DFT results

Crystal, Space group, Functional, Result
Cu1 P2 Pd1 V1, "Pmm2, No. 25", r2SCAN+rVV10, mass per unit volume 6.81 g/cm^3; decomposition energy (negative if stable) 174 meV per atom; crystal binding energy relative to isolated atoms 4.52 eV per atom; D(E_F) 0.48 per eV per atom
RaBa4CaIn4NOF25, Pm, DFT-r2SCAN, mass per unit volume 5.62 g/cm^3; decomposition energy (negative if stable) 75 meV per atom; crystal binding energy relative to isolated atoms 4.64 eV per atom